Computed values

r2SCAN on r2SCAN+rVV10 geometries predicts that a surface Ti atom (bonded to 5 O, and to N of the adsorbate; 0.4 Å below the adsorbate-free surface's top heavy atom) beside the adsorbed product of the step SiH3* → SiH2* + H* (earlier: SiH3(NiPr2) dissociates at its bond to NiPr2) on clean anatase TiO2(101) (θ = 0.86 nm⁻²) (remark: the product may have lower forms) has a ground-state Bader charge of Ti of 2.23 e and a Q_Bader of Ti (final state, incl. core-hole charge) of 2.00 e.
optB86b-vdW on r2SCAN geometries predicts that a substitutional Cd atom in Hf (hafnium) (P63/mmc, #194) (remark: not checked against measurements) has an E_sol(Cd) vs. bulk Cd of 0.09 eV.
r2SCAN-D4//ωB97X-D3(BJ) predicts that the gas-phase abstraction WO2Cl2 + GeH3 → WO2Cl + GeH3Cl (remark: the same calculation in ωB97M-V missed its lab check on activation energies; the saddle lies below the separated products; strong spin-orbit coupling is left out) has a H(TS) − H(separated reactants) at 298 K on the doublet (S = 1/2) surface of 16.9 kJ mol⁻¹.
RPBE gives Zn in the Σ7 (0001) twist grain boundary of HCP Ru (solute concentration at the boundary of 1 atom/1.33 nm²) (remark: the same calculation in r2SCAN missed its lab check) a ΔE_seg for the most stable segregation site, bulk Ru substitutional reference (negative = attractive) of -0.62 eV.
r2SCAN+rVV10 predicts that Ti on Bi's site in rhombohedral Bi2Te3 (R-3m) has a Bader charge on Ti for defect charge state q = +1 of 1.56 e and a Bader charge on Ti for defect charge state q = 0 of 1.46 e.
RPBE//rev-vdW-DF2 predicts that the elementary step *CH3OH → *CH3O + *H on tetragonal-phase MoSi2(110) with mixed Mo/Si termination has an activation energy (E_a) relative to the adsorbed reactant state of 1.02 eV and a transition-state energy referenced to the vapour-phase reactant of 0.74 eV.
PBEsol on HSE06 geometries gives Ga on As's site next to Ga on As's site in zinc-blende GaAs (F-43m) (charge 0, spin 1, about Cs symmetry, nucleus: As with 4 Ga at 2.45 to 2.47 Å, 3.91 Å from the atom with the most spin) (remark: the ground state is unsure; not a gapped ground state in this method) a quadrupole coupling constant e²qQ/h of ⁷⁵As of 17.1 MHz and an integrated spin magnetization in the atom's Voronoi volume of 0.108 electrons.
DD-PBE0 on HSE06 geometries predicts that a C dopant on an O site paired with a C dopant on an O site in α-alumina (charge +1, spin 1/2, about C1 symmetry, nucleus: Al with 5 O at 1.86 to 1.98 Å and 1 C at 2.04 Å, 2.04 Å from the atom with the most spin) (remark: the isotropic part lacks core polarization) has an isotropic ²⁷Al HFCC of 67.9 MHz and an axial part b of the aluminum-27 hyperfine interaction (A∥ = A_iso + 2b) of 5.57 MHz.
LAK on r2SCAN geometries gives a Ga atom (bonded to 4 O; 3.62 Å from the defect) at an O vacancy holding one H (charge +1; as H on metal; the missing O was bonded to 2 Ga and 1 Zn; nearest metals Ga at 1.6 Å, Zn at 2.4 Å, Ga at 2.4 Å, Ga at 3.1 Å and Ga at 3.1 Å) in amorphous ternary oxide containing gallium and zinc in a mole ratio of 2 to 1 (remark: such values missed their lab check; a learned potential made the glass) a C_Q (e²qQ/h) of ⁷¹Ga of -17.8 MHz.
DD-PBE0 on HSE06 geometries gives a C dopant on a N site paired with a C dopant on a B site in hexagonal boron nitride (at the measured lattice, charge -1, spin 1/2, about C2v symmetry, nucleus: N with 1 C at 1.42 Å and 2 B at 1.44 to 1.46 Å, 1.42 Å from the atom with the most spin, mean of 2 alike) a ¹⁴N isotropic hyperfine coupling constant of -6.94 MHz, a nitrogen-14 anisotropic hyperfine parameter (A∥ − a)/2 of 0.08 MHz, a ¹⁴N nuclear quadrupole coupling constant of 1.80 MHz and an integrated spin magnetization in the atom's Voronoi volume of 0.009 electrons.
r2SCAN+rVV10 predicts that the etch step (*Ge)GeHCl2 + HF(g) + H2O(g) → *GeH + GeHCl2F(g) + H2O(g) (HF breaking the last Ge-Ge back bond, with H2O as the proton's relay) on H-terminated Ge(111) (one H per surface Ge atom) (periodic slab with a lateral area of 1.25 nm²) (remark: its k-points omit Γ, so the gap may be too wide) has a HOMO level of the slab before the etch step (E_vac = 0) of -5.13 eV, a pre-reaction lowest unoccupied energy level of the slab with respect to vacuum of -3.64 eV, a highest occupied energy level of the slab relative to vacuum after the reaction step and removal of any gaseous product of -4.69 eV and a vacuum-referenced energy of the slab's lowest unoccupied state after reaction and desorption of any volatile product of -3.20 eV.
r2SCAN-D4/SMD//B3LYP-D4 gives the SiF3-OSiH3 + H2O Si-O bond-cleavage step in water with CH3COOH help, on a cluster model of SiO2 (3 additional explicit water molecules, 1 M etchant, associative pathway, not the lowest path found) (remark: this method missed its lab check; rough, as a constrained structure stands in for a saddle) a Gibbs free energy barrier at 25 °C (largest rise from the reactants or any preceding minimum) of 27.4 kJ mol⁻¹.
TASK gives an As dangling bond (backed by three Ga) with added F near the interface of HfO2 on GaAs(110) (0.9 Å into the GaAs from interface 1, the upper (110) face of GaAs against HfO2) (remark: one site in one model; shallow levels aren't counted; a lower structure may be missing; the passivant doesn't stay bonded at the defect; the defect moves or rebonds away from this site) a charge state with the lowest formation energy at every Fermi level in the GaAs gap of -2 e.
detailed balance with unit sticking on optB88-vdW//rev-vdW-DF2 gives Al(CH2CHCH2)I2 adsorbed on Al-terminated NiAl(100) (remark: the same calculation in rev-vdW-DF2 missed its lab check on binding energies) a lg(k_des/s⁻¹) at T = 200 °C of -20.9, a lg(k_des/s⁻¹) at T = 300 °C of -13.9 and a lg(k_des/s⁻¹) at T = 400 °C of -9.0.
r2SCAN+rVV10 predicts that a shorted capacitor of wurtzite Ga0.67Sc0.33N (0001) between CoAl(110) electrodes (8 cation planes thick, ordered alloy with zigzag chains of the rarer cation, CsCl-type CoAl strained to fit the film, abrupt single-domain model, planes counted from the interface that the polarization points away from) (remark: not checked against measurements; the electrode is strained by up to 6.6%) has an average cation charge from Bader analysis in cation layer 7 of 1.69 e and an average cation charge from Bader analysis in cation layer 8 of 1.41 e.
TASK predicts that a vacant Ge site near the boundary between Al2O3 and a Ge(001) substrate (Ge side of interface 1 (upper Ge(001) face adjoining Al2O3), depth 7.6 Å, site with 4 Ge neighbors) (remark: one site in one model; one charge is only metastable; includes a wider rearrangement of the stack; a nearby site is lower; a lower state of another sort isn't counted; not converged with the cell's size; the same calculation in HSE06 missed its lab check) has a (-3/-4) charge transition level above the Ge VBM of 0.91 eV.
B2GP-PLYP-D3(BJ)//ωB97X-D3(BJ) predicts that the gas-phase dissociative electron attachment e⁻ + AsMe2(NiPr2) → AsMe2⁻ + NiPr2 (remark: not checked against measurements) has a thermodynamic threshold energy at 0 K of 1.78 eV.
PBEsol ΔSCF on r2SCAN+rVV10 geometries predicts that a C atom (in C4H10GaO3; bonded to 2 H, O and C) of the adsorbed product of the step O-GaEt2* + O3 → O-GaEt(CH2CH2-OOOH)* (earlier: GaEt3 binds at O-H and loses Et as C2H6) on α-cristobalite SiO2(101) with 4.9 single silanols per nm² (coverage 0.61 per nm²) (remark: its lab check passed, but had no case like this; the product may have lower forms) has a C 1s binding energy (referenced to the vacuum level of the adsorbate-free surface, calibrated to one measured line) of 291.60 eV.
rev-vdW-DF2 predicts that an ordered monolayer of the amine C8H19N (R-NH2 → RNH2*, R = octyl) on clean monoclinic ZrO2(001) (Γ = 2.48 molecules nm⁻², 2/cell) (remark: this kind of calculation missed its lab check; such tilts were far too large; includes a rearrangement of the surface) has an avg. tail tilt vs. surface normal of 64.5 deg.
LAK + Landauer transport gives F at the grain boundary of a Σ3 (112)[1-10] symmetric tilt bicrystal of fcc Cu (Cu-site substitution, solute areal density 6.39 nm⁻²) (remark: the same calculation in r2SCAN missed its lab check on pure metals' clean boundaries; the solute changed the boundary's structure; may not be converged) an excess specific resistance relative to the clean boundary of 0.873 fΩ m², an area-normalized resistance of 0.982 fΩ m², an average electron reflection coefficient of 52.5 % and a Landauer conductance per unit cross-sectional area of 0.5345 ×10¹⁵ S/m².
DD-RSH-CAM gives a La dopant on a Sn site in Zn2SnO4 (zinc orthostannate) (P4122, #91) (remark: a charge may not be stable; this method missed its lab check on levels) a luminescence band width at 300 K for capture of an electron by the defect with charge 0 of 0.67 eV.
harmonic transition-state theory on optB88-vdW//rev-vdW-DF2 predicts that the reaction Ir(hfac)(CO)2* + O* → Ir(CF3C(O)CC(CF3)O)(CO)2* + OH* on Ir(111) precovered with 5.0 O per nm² (1.61 nm² cell, hfac: hexafluoroacetylacetonate) (remark: the same calculation in rev-vdW-DF2 missed its lab check on clean surfaces' barriers; may be too fast, as any rise to the separated fragments isn't counted) has a base-10 logarithm of the per-site forward rate constant in s⁻¹ at 200 °C and unit coverages of -7.1, a base-10 logarithm of the per-site forward rate constant in s⁻¹ at 300 °C and unit coverages of -3.7 and a base-10 logarithm of the per-site forward rate constant in s⁻¹ at 400 °C and unit coverages of -1.3.
rev-vdW-DF2 gives Rh(acac)(cod) adsorbed on Rh(211) precovered with 7.3 CO per nm² (1.78 nm² cell, acac: acetylacetonate, cod: 1,5-cyclooctadiene) a largest Rh-C bond length inside the adsorbate of 2.18 angstrom.
r2SCAN predicts that a Si vacancy with added H near the interface of pseudomorphic Si0.5Ge0.5 on Si(001) (Si side of interface 1, d = 3.4 Å) (remark: one site in one model; the defect moves or rebonds away from this site; not checked against measurements) has a binding energy with respect to atomic H (positive = exothermic binding), q = -1 → -1 of 3.02 eV.
HISS gives substitutional indium (In_Hf) near the interface in an amorphous HfO2-on-In3GaZn2O8 stack, both layers amorphous (0.0 Å from interface 1 in a-In3GaZn2O8, coordinated by 6 O) (remark: one site in one model; shallow levels aren't counted) a stable charge state at the VBM of amorphous In3GaZn2O8 of 1 e and a defect charge state with the Fermi level at the conduction band edge of amorphous In3GaZn2O8 of -1 e.
r2SCAN predicts that a H interstitial defect paired with an As dopant on a Si site in 4H-silicon carbide (k-type Si site, M = 0 μB (q = +2), M = 1 μB (q = +1), metastable structure at q = +2) (remark: one charge is never the lowest (negative U); the pair isn't bound at some charges; from an extrapolated curve; such values missed their lab check) has an E(q = +1, R_eq of q = +2) − E(q = +1, R_eq of q = +1) of 2.50 eV.
HSE06 on r2SCAN geometries predicts that an O atom (bonded to 3 Ga; 3.67 Å from the defect) at an O vacancy with two H 4.2 and 7.2 Å away (charge +2; as one H on metal and a hydroxyl; the missing O was bonded to 3 Ga; the metals nearest to the vacant site are Ga at 1.9 Å, Ga at 2.2 Å, Ga at 2.3 Å, Ga at 3.0 Å and Ga at 3.0 Å) in amorphous ternary oxide containing indium and gallium in a mole ratio of 1 to 5 (remark: such values missed their lab check; a learned potential made the glass) has a ¹⁷O NMR quadrupolar coupling parameter C_Q of 5.52 MHz.
PBEsol predicts that the band of the bend of NH bonded to Hf and two Si (the lower in wavenumber of 2 such; one mode per cell) at the reacting site after the step N-H* + Hf(NMe2)4 → N-Hf(NMe2)3* + HNMe2 on amorphous Si3N4 at surface coverages of 4.3 nm⁻² for NH2 and 4.3 nm⁻² for NH (lateral cell size 1.2 nm²) (remark: not checked against measurements; one small patch, and a learned potential made the glass; the product may have lower forms; rough, from few k-points) has an in-plane infrared intensity I_x + I_y per cell of 7.9 km/mol.
HISS predicts that a B-substituted Si dangling-bond site (two Si and one O back-bonds) near the HfSiO4/Si(001) interface (distance from interface 1 0.7 Å, within Si, upper (001) face adjoining HfSiO4) (remark: one site in one model; one charge is only metastable; includes a wider rearrangement of the stack; the carrier is trapped on other atoms nearby; the same calculation in HSE06 missed its lab check) has a (+2/+1) charge transition level above the Si VBM of -0.02 eV.
transition-state theory with Eckart tunneling on ωB97M-V//ωB97X-D3(BJ) predicts that the homogeneous gas-phase protolytic reaction between WBr4F and HF producing WBr3F2 and HBr (remark: this method missed its lab check on rates; strong spin-orbit coupling is left out) has a base-10 logarithm of the limiting high-pressure rate constant k_∞ in cm³ molecule⁻¹ s⁻¹ at 100 °C of -14.4, a base-10 logarithm of the limiting high-pressure rate constant k_∞ in cm³ molecule⁻¹ s⁻¹ at 200 °C of -14.1, a base-10 logarithm of the limiting high-pressure rate constant k_∞ in cm³ molecule⁻¹ s⁻¹ at 300 °C of -13.9 and a base-10 logarithm of the limiting high-pressure rate constant k_∞ in cm³ molecule⁻¹ s⁻¹ at 400 °C of -13.7.
LDA on r2SCAN+rVV10 geometries gives a substrate-free HfO2 film 6 cation layers thick, cut parallel to the (001) plane of the monoclinic P21/c crystal (2 × 1 lateral supercell, no passivation, Mg_Hf ×1 and V_O ×1 per 53 Å² cell, dopants in the outermost cation plane) (remark: the same calculation in r2SCAN+rVV10 missed its lab check) a magnesium segregation energy relative to the mid-slab position, negative values favorable of -2.473 eV per Mg.
PBEsol on r2SCAN geometries gives vacancy-mediated Zr diffusion in Pd2Si (palladium silicide) (P-62m, #189) (on the Pd sublattice, in a pair with one Pd vacancy) (remark: not checked against measurements; activation energies built on it missed their lab check) a barrier to migration parallel to the (001) plane of 1.55 eV, an upper limit on the migration energy for diffusion in all three dimensions of 2.18 eV and a maximum saddle-point energy of the dopant-moving jumps, with the lowest dopant–vacancy pair as zero of 1.55 eV.